Simulation summary

Within r²SCAN, a Ti atom (bonded to 1 O at 2.01 Å and 6 N at 2.17 to 2.24 Å; bonded to the added O; 2.5 Å into the electrode from the electrode's outer plane that the polarization points away from) at interstitial O (2.6 Å into the electrode from the electrode's outer plane that the polarization points towards) in a stack of TiN(111)/orthorhombic Hf0.5Zr0.5O2/TiN(111) stack (remark: one small model of the interface; a lower structure may be missing; the stack's own moments are left out) is found to have a ground-state QTAIM charge of Ti of 1.88 e.
Within r²SCAN, a Tc_Ti center in rutile titania in P4_2/mnm (charge +3, atom: Ti with 6 O at 1.83 to 2.14 Å, 3.6 Å from the defect) is found to have a Ti Bader charge q (ground state) of 2.33 e and a Bader charge difference Δq of Ti (defective minus pristine crystal) of -0.01 e.
Ti interstitial in a-Ru46W28N26 (relaxed from the largest voids, mean over sites) was studied in r²SCAN (remark: a learned potential made the glass), where its QB(Ti) at the TS of the lowest-Ea hop equals 1.60 e, its Bader volume of Ti at the saddle point of the lowest-barrier hop equals 8.8 Å^3, its magnetic moment on Ti at the transition state for the lowest-energy-barrier hop equals 0 μB and its d_min(Ti–X), X = any atom, at the lowest-energy-barrier saddle point equals 1.98 angstrom.
Vacancy-mediated titanium diffusion in intermetallic IrAl in Pm-3m (on Ir's site, paired with a vacancy of Ir) was studied in r²SCAN, where its Bader charge on Ti at the saddle point equals 0.96 e, its m_Ti at the TS equals 1.02 μB, its saddle-point relaxation volume equals 8.1 Å^3, its minimum Ti-Al distance at the transition state equals 2.62 angstrom and its minimum Ti-Ir distance at the transition state equals 2.64 angstrom.
A Ti_i center in niobium mononitride in P-6m2 was studied in r²SCAN, where its Ti Bader charge equals 1.22 e, its Ti site moment, m(Ti) equals 0 μB, its relaxation volume equals 26.0 Å^3, its shortest Ti-N interatomic distance equals 1.91 angstrom and its shortest Ti-Nb interatomic distance equals 2.24 angstrom.
A Ti atom (bonded to 4 I, and to O and 2 Ir of the surface) of intact adsorbed TiI4 on Ir(111), with a quarter layer of O in fcc hollows (2×2) (coverage 0.98 per nm²) was studied in r2SCAN on r2SCAN+rVV10 geometries (remark: at best metastable, as a reacted form is lower; a bond of the surface opens), where its ground-state QTAIM charge of Ti equals 1.74 e, its Bader charge on core-ionised Ti, counting the hole's positive charge equals 1.39 e and its screening electrons gained by the adsorbate with the core hole (Bader count, which overstates charge transfer) equals 1.18.
Within r2SCAN on r2SCAN+rVV10 geometries, a Ti atom (bonded to 4 F, and to Mo of the surface) of intact adsorbed TiF4 on bare Mo(110) (coverage 0.89 per nm²) is found to have a ground-state QTAIM charge of Ti of 1.89 e, a Bader charge on core-ionised Ti, counting the hole's positive charge of 1.52 e and a screening electrons gained by the adsorbate with the core hole (Bader count, which overstates charge transfer) of 1.23.
A Ti atom (in Cl3Ti; bonded to 3 Cl, and to 3 Pd of the surface) of the adsorbed product of the step TiCl4 → TiCl3* + Cl* on bare Pd(111) surface (coverage 0.95 per nm²) was studied in r2SCAN on r2SCAN+rVV10 geometries (remark: the product may have lower forms), where its ground-state QTAIM charge of Ti equals 1.76 e, its Bader charge on core-ionised Ti, counting the hole's positive charge equals 1.41 e and its screening electrons gained by the adsorbate with the core hole (Bader count, which overstates charge transfer) equals 1.18.
Within r2SCAN on r2SCAN+rVV10 geometries, a surface Ti atom (bonded to 9 Ti, and to N of the adsorbate; level with the adsorbate-free surface's top heavy atom; one of 2 alike) beside the adsorbed product of the step NH3 → NH2* + H* (NH3 dissociates at a bond to H) on bare Ti(0001) surface (coverage 0.84 per nm²) (remark: the product may have lower forms) is found to have a ground-state QTAIM charge of Ti of 0.05 e and a Bader charge on core-ionised Ti, counting the hole's positive charge of -0.51 e.
Within r2SCAN on r2SCAN+rVV10 geometries, a surface Ti atom (bonded to 5 N, and to Br of the adsorbate; 0.1 Å above the adsorbate-free surface's top heavy atom; one of 2 alike) beside reacted Br2 (split into 2 × Br (on Ti)) on bare TiN(100) (coverage 0.86 per nm²) (remark: other products may be lower) is found to have a ground-state QTAIM charge of Ti of 1.91 e and a Bader charge on core-ionised Ti, counting the hole's positive charge of 1.53 e.
Within r2SCAN on r2SCAN+rVV10 geometries, a Ti atom (in ClTi; bonded to Cl, and to 3 O of the surface) of the adsorbed product of the step O-H* + (O)2TiCl2* → (O)3TiCl* + HCl (earlier: TiCl4 binds at O-H and loses Cl as HCl, then the grafted group loses Cl as HCl to another O-H) on hydroxylated α-Al2O3(0001), with 15.3 bridging OH per nm² (coverage 0.73 per nm²) (remark: the product may have lower forms; less sure, as electrons probably drifted into a level that the hole pulls down) is found to have a Bader charge on core-ionised Ti, counting the hole's positive charge of 1.97 e and a screening electrons gained by the adsorbate with the core hole (Bader count, which overstates charge transfer) of 0.95.
A Ti atom (bonded to 1 O at 2.08 Å, 1 C at 2.10 Å and 4 Al at 2.73 to 3.08 Å; bonded to the added O; 1.8 Å into the electrode from the electrode's outer plane) at O on C's site (2.0 Å into the electrode from the electrode's outer plane) in a stack of HfO2 (amorphous) contacted on both sides by Ti3AlC(001) was studied in r²SCAN (remark: one small model of the interface; the stack's own moments are left out), where its ground-state QTAIM charge of Ti equals 1.07 e.
Within r²SCAN, a Ti_La center in A-type lanthanum(III) oxide (charge -1, atom: Ti with 4 O at 1.94 to 2.02 Å, part of the defect) (remark: the ground state's spin is unsure) is found to have a Ti Bader charge q (ground state) of 1.51 e.
Within r2SCAN on r2SCAN+rVV10 geometries, a Ti atom (in C4H13N2OTi; bonded to O and 2 N, and to 2 O of the surface) of the adsorbed product of the step O-Ti(NMe2)3* + H2O → O-Ti(NMe2)2(OH)* + HNMe2 (earlier: Ti(NMe2)4 binds at O-H and loses NMe2 as HNMe2) on amorphous Ta2O5 with 4.7 OH per nm² (coverage 0.79 per nm²) (remark: one small patch, and a learned potential made the glass; the surface is metastable, as it has a lower form; the product may have lower forms) is found to have a ground-state QTAIM charge of Ti of 2.15 e, a Bader charge on core-ionised Ti, counting the hole's positive charge of 1.92 e and a screening electrons gained by the adsorbate with the core hole (Bader count, which overstates charge transfer) of 0.40.
Vacancy-mediated titanium diffusion in tantalum diboride in P6/mmm (on Ta's site, paired with a vacancy of Ta) was studied in r²SCAN, where its Bader charge of Ti in the lowest-energy configuration equals 1.50 e, its m_Ti, lowest-energy state equals 0 μB, its defect relaxation volume in the ground state equals -6.1 Å^3, its d_min(Ti-B) in the lowest-energy configuration equals 2.41 angstrom and its d_min(Ti-Ta) in the lowest-energy configuration equals 3.09 angstrom.